DFT results

formula & space group & system & theory & remark & result \\
\hline
ordered Hf0.5Zr0.5O2 & Pc & vacancy on the O sublattice paired with Si incorporated on the Hf sublattice, polar orthorhombic phase, alternating Hf/Zr (001) layers, charge state -2, O site coordinated by 2 Hf (2.04–2.13 Å) and 1 Zr (2.17 Å) & DFT-r2SCAN & - & atoms-in-molecules (AIM) charge of one hafnium atom 4.0 Å from the defect's center 2.65 e; atoms-in-molecules (AIM) charge of one zirconium atom 4.2 Å from the defect's center 2.65 e; atoms-in-molecules (AIM) charge of one hafnium atom 4.4 Å from the defect's center 2.64 e \\
orthorhombic Hf0.5Zr0.5O2 sandwiched between W(001) electrodes & - & Hf atom (bonded to 7 O at 1.94 to 2.50 Å; 5.5 Å into the orthorhombic Hf0.5Zr0.5O2 from the electrode's outer plane that the polarization points away from) in a stack & DFT-r2SCAN & one small model of the interface & ground-state Bader charge of Hf 2.70 e \\
monoclinic hafnium(IV) oxide & P2_1/c & H interstitial paired with Al incorporated on the Hf sublattice, charge -2, atom: Hf with 7 O at 2.07 to 2.32 Å and 1 H at 2.12 Å, 2.1 Å from the defect & DFT-r2SCAN & - & ground-state Bader charge of Hf 2.61 e; Δq_Bader(Hf) relative to the pristine bulk -0.04 e \\
single Hf atom on freestanding 1H-WS2 monolayer with two adjacent S column vacancies (four S atoms missing) & - & at its adsorption site & r2SCAN+rVV10 & - & QTAIM charge of Hf 1.30 e; site-projected moment of Hf (Hirshfeld scheme) 0.00 μ_B; total spin magnetic moment 0 μ_B; nearest-neighbor Hf–S distance 2.60 Å; nearest-neighbor Hf–W distance 2.63 Å \\
pristine rhodium (111) substrate & - & Hf atom (bonded to 4 N, and to 3 Rh of the surface) of intact adsorbed Hf(NMe2)4, surface coverage 1.01 nm⁻² & r2SCAN on r2SCAN+rVV10 geometries & - & ground-state Bader charge of Hf 2.23 e; final-state partial charge on Hf from Bader analysis, including the charge of the core hole 2.08 e; adsorbate's uptake of Bader electrons in response to core ionisation (overstates the charge transfer) 0.92 \\
α-cristobalite SiO2(101) surface with 4.9 single silanol groups per nm² & - & Hf atom (in C10H12HfLaO3; bonded to 3 O, and to 2 O of the surface) of the adsorbed product of the step Hf-O-H* + LaCp3 → Hf-O-La(C5H5)2* + CpH (earlier: HfCl4 binds at O-H and loses Cl as HCl, then H2O replaces the grafted group's Cl with OH, releasing HCl (three times)), surface coverage 0.61 nm⁻² & r2SCAN on r2SCAN+rVV10 geometries & the product may have lower forms; less sure, as electrons probably drifted into a level that the hole pulls down & final-state partial charge on Hf from Bader analysis, including the charge of the core hole 2.75 e; adsorbate's uptake of Bader electrons in response to core ionisation (overstates the charge transfer) 0.30 \\
HfSi2 & Cmcm & C49 structure, axes c < a < b & DFT-r2SCAN & - & Bader charge of Hf (on the site beside 10 Si) 1.41 e; Bader charge of Si (on the site beside 4 Si and 4 Hf) -0.55 e \\
hydroxylated α-Al2O3(0001), with 15.3 bridging OH per nm² & - & Hf atom (in C12H30HfN3; bonded to 3 N, and to 3 O of the surface) of the adsorbed product of the step O-H* + Hf(NEt2)4 → O-Hf(NEt2)3* + HNEt2, coverage 0.73 per nm² & r2SCAN on r2SCAN+rVV10 geometries & the product may have lower forms & ground-state Bader charge of Hf 2.52 e; final-state partial charge on Hf from Bader analysis, including the charge of the core hole 2.55 e; adsorbate's uptake of Bader electrons in response to core ionisation (overstates the charge transfer) 0.28 \\
titanium(III) nitride & Fm-3m & Ti-site Hf at the energy barrier top for 1/2[1-10] shear on (110) & DFT-r2SCAN & - & hafnium Bader net charge at the nearest site to the fault plane 2.07 e; nearest-neighbour distance of Hf at the site closest to the fault plane 2.055 Å; net atomic charge of Hf from Bader analysis, far from the fault 2.19 e; nearest-neighbor distance of Hf far from the fault 2.152 Å; defect relaxation volume away from the fault, in the bulk-like region 5.1 Å^3 \\
scandium trialuminide & Pm-3m & hafnium on the aluminum sublattice at an SISF on (111), fault vector 1/3[-1-12] & DFT-r2SCAN & - & hafnium Bader net charge at the nearest site to the fault plane 0.37 e; nearest-neighbour distance of Hf at the site closest to the fault plane 2.842 Å; net atomic charge of Hf from Bader analysis, far from the fault 0.38 e; nearest-neighbor distance of Hf far from the fault 2.88 Å; defect relaxation volume away from the fault, in the bulk-like region 11.6 Å^3 \\
lone hafnium atom on a free-standing one-layer 1T-HfS2 membrane with one missing S atom in the top face & - & adsorption from the upper side, relaxed & r2SCAN+rVV10 & - & QTAIM charge of Hf 0.87 e; site-projected moment of Hf (Hirshfeld scheme) 0.00 μ_B; total spin magnetic moment 0 μ_B; nearest-neighbor Hf–S distance 2.43 Å; shortest Hf-Hf separation 2.94 Å \\
titanium disilicide & Fddd & Hf incorporated on the Ti sublattice & DFT-r2SCAN & - & q_Bader(Hf) 1.31 e; μ(Hf) 0.0 μ_B; relaxation volume 6.4 Å^3; shortest Hf-Si interatomic distance 2.61 Å; shortest Hf-Ti interatomic distance 3.19 Å \\
clean (010) face of orthorhombic NiSi (Pnma, shortest axis b) & - & Hf atom (bonded to 4 Cl, and to 2 Ni and Si of the surface) of intact adsorbed HfCl4, surface coverage 0.89 nm⁻² & r2SCAN on r2SCAN+rVV10 geometries & the thin slab distorts; the surface is metastable, as it has a lower form & ground-state Bader charge of Hf 2.11 e; final-state partial charge on Hf from Bader analysis, including the charge of the core hole 1.80 e; adsorbate's uptake of Bader electrons in response to core ionisation (overstates the charge transfer) 1.08 \\
θ-TaN(0001), with a full layer of NH in the places of the next N & - & Hf atom (in Cl3Hf; bonded to 3 Cl, and to 3 N of the surface) of the adsorbed product of the step N-H* + HfCl4 → N-HfCl3* + HCl, coverage 1.12 per nm² & r2SCAN on r2SCAN+rVV10 geometries & an idealized termination; the product may have lower forms & ground-state Bader charge of Hf 2.40 e; final-state partial charge on Hf from Bader analysis, including the charge of the core hole 2.33 e; adsorbate's uptake of Bader electrons in response to core ionisation (overstates the charge transfer) 0.86 \\
clean m-ZrO2(-111) & - & Hf atom (in C6H18HfN3; bonded to 3 N, and to 3 O of the surface) of the adsorbed product of the step Hf(NMe2)4 → Hf(NMe2)3* + NMe2*, surface coverage 0.75 nm⁻² & r2SCAN on r2SCAN+rVV10 geometries & the product may have lower forms & ground-state Bader charge of Hf 2.47 e; final-state partial charge on Hf from Bader analysis, including the charge of the core hole 2.52 e; adsorbate's uptake of Bader electrons in response to core ionisation (overstates the charge transfer) 0.40 \\
wolfram & Im-3m & Hf substituting for W at the (112) coherent twin boundary & DFT-r2SCAN & - & hafnium Bader net charge at the nearest site to the fault plane 1.34 e; nearest-neighbour distance of Hf at the site closest to the fault plane 2.797 Å; net atomic charge of Hf from Bader analysis, far from the fault 1.31 e; nearest-neighbor distance of Hf far from the fault 2.784 Å; defect relaxation volume away from the fault, in the bulk-like region 3.6 Å^3 \\
amorphous InGaZnO4 with a surface OH density of 6.9 nm⁻² & - & Hf atom (in Cl3Hf; bonded to 3 Cl, and to 2 O of the surface) of the adsorbed product of the step O-H* + HfCl4 → O-HfCl3* + HCl, surface coverage 0.86 nm⁻² & r2SCAN on r2SCAN+rVV10 geometries & one small patch, and a learned potential made the glass; the surface is metastable, as it has a lower form; the product may have lower forms & ground-state Bader charge of Hf 2.45 e; final-state partial charge on Hf from Bader analysis, including the charge of the core hole 2.51 e; adsorbate's uptake of Bader electrons in response to core ionisation (overstates the charge transfer) 0.41 \\
HfSiO4 & I41/amd & N on O's site next to a vacancy of O, charge -1, atom: Hf with 1 N at 2.11 Å and 6 O at 2.14 to 2.29 Å, 2.1 Å from the defect & DFT-r2SCAN & - & ground-state Bader charge of Hf 2.58 e; Δq_Bader(Hf) relative to the pristine bulk -0.16 e \\
a-HfO2 between two W(110) contacts (6.2 extra O/nm²) & - & Hf atom (bonded to 7 O at 2.05 to 2.35 Å; 3.1 Å into the amorphous HfO2 from the electrode's outer plane) in a stack & DFT-r2SCAN & one small model of the interface; the stack has a lower, rebuilt form & ground-state Bader charge of Hf 2.69 e; number of extra electrons on the core-ionised atom in bands within approximately 1 eV of the Fermi level 0.39 \\
(0001) surface of AlN with three fluorine atoms for every four outermost aluminum atoms & - & Hf atom (bonded to 4 Cl, and to 2 F of the surface) of intact adsorbed HfCl4, surface coverage 1.00 nm⁻² & r2SCAN on r2SCAN+rVV10 geometries & the slab has an unscreened polarization field; a bond of the surface opens & ground-state Bader charge of Hf 2.50 e; final-state partial charge on Hf from Bader analysis, including the charge of the core hole 2.53 e; adsorbate's uptake of Bader electrons in response to core ionisation (overstates the charge transfer) 0.21 \\
bare CoSi2(111), ending in a Si-Co-Si trilayer & - & Hf atom (bonded to 4 N, and to 3 Co of the surface) of intact adsorbed Hf(NEtMe)4, coverage 0.91 per nm² & r2SCAN on r2SCAN+rVV10 geometries & - & ground-state Bader charge of Hf 2.16 e; final-state partial charge on Hf from Bader analysis, including the charge of the core hole 1.85 e; adsorbate's uptake of Bader electrons in response to core ionisation (overstates the charge transfer) 1.08 \\
monoclinic HfO2(010) between TiN(001) electrodes with 7.5 more O per nm² & - & Hf atom (bonded to 6 O at 1.96 to 2.23 Å; 3.0 Å into the monoclinic HfO2(010) from the electrode's outer plane) in a stack & DFT-r2SCAN & one small model of the interface & ground-state Bader charge of Hf 2.70 e; number of extra electrons on the core-ionised atom in bands within approximately 1 eV of the Fermi level 0.09 \\
Si(111) with OH chemisorbed on all top-layer Si atoms, one per atom & - & Hf atom (in Cl3Hf; bonded to 3 Cl, and to 3 O of the surface) of the adsorbed product of the step O-H* + HfCl4 → O-HfCl3* + HCl, surface coverage 0.87 nm⁻² & r2SCAN on r2SCAN+rVV10 geometries & an idealized termination; the product may have lower forms; less sure, as electrons probably drifted into a level that the hole pulls down & final-state partial charge on Hf from Bader analysis, including the charge of the core hole 2.54 e; adsorbate's uptake of Bader electrons in response to core ionisation (overstates the charge transfer) 0.43 \\
monoclinic HfO2(001) between Ti3AlC(001) electrodes & - & Hf atom (bonded to 5 O at 2.03 to 2.35 Å and 1 Al at 3.03 Å; bonded to the added O; 2.6 Å into the monoclinic HfO2(001) from the electrode's outer plane) at interstitial O (2.1 Å into the monoclinic HfO2(001) from the electrode's outer plane) in a stack & DFT-r2SCAN & one small model of the interface; includes a wider rearrangement of the stack; the stack's own moments are left out & ground-state Bader charge of Hf 2.35 e; number of extra electrons on the core-ionised atom in bands within approximately 1 eV of the Fermi level 0.58 \\
4H-SiC(0001) with each outermost Si capped by one OH & - & Hf atom (in C6H18HfN3; bonded to 3 N, and to 3 O of the surface) of the adsorbed product of the step O-H* + Hf(NMe2)4 → O-Hf(NMe2)3* + HNMe2, surface coverage 1.02 nm⁻² & r2SCAN on r2SCAN+rVV10 geometries & an idealized termination; the product may have lower forms & ground-state Bader charge of Hf 2.50 e; final-state partial charge on Hf from Bader analysis, including the charge of the core hole 2.53 e; adsorbate's uptake of Bader electrons in response to core ionisation (overstates the charge transfer) 0.28 \\
amorphous HfO2 between TaN(001) electrodes with 4.8 more O per nm² & - & Hf atom (bonded to 7 O at 2.00 to 2.44 Å; 4.9 Å into the amorphous HfO2 from the electrode's outer plane) in a stack & DFT-r2SCAN & one small model of the interface; the stack has a lower, rebuilt form & ground-state Bader charge of Hf 2.69 e \\
Ir & Fm-3m & Hf on Ir's site & DFT-r2SCAN & - & q_Bader(Hf) 1.85 e; μ(Hf) 0.0 μ_B; relaxation volume 4.7 Å^3; shortest Hf-Ir interatomic distance 2.74 Å \\
hafnium interstitial in amorphous TaN & - & seeded in the largest open-volume sites and relaxed, site-averaged & DFT-r2SCAN & a learned potential made the glass & Hf Bader charge at the local minimum 1.90 e; V_Bader(Hf) at the energy minimum 12.4 Å^3; Hf magnetic moment at the energy minimum 0.0 μ_B; relaxed NN distance around Hf 2.13 Å \\